Simulation summary

With DD-PBE0 on HSE06 geometries, we obtain for Ti replacing Ga (Ti<sub>Ga</sub>) in zinc-blende GaP (charge 0, spin 1/2, about D2 symmetry, nucleus: P with 3 Ga at 2.35 to 2.37 Å and 1 Ti at 2.42 Å, 2.42 Å from the atom with the most spin, mean of 4 alike) (remark: the isotropic part lacks core polarization) a ³¹P Fermi contact hyperfine constant of -47.4 MHz and a ³¹P anisotropic hyperfine coupling constant b (A∥ = a + 2b) of -3.12 MHz.